Calculated properties

interfacial O vacancy in the SiO2/Si(001) model 3, a-SiO2 side, 0.4 Å from interface 1, site with 2 Si nearest neighbors by HISS (remark: one site in one model; one charge is only metastable; the same calculation in HSE06 missed its lab check) => transition level above valence band of Si (+2/0) -0.99 eV, transition level above valence band of Si (+1/0) -2.36 eV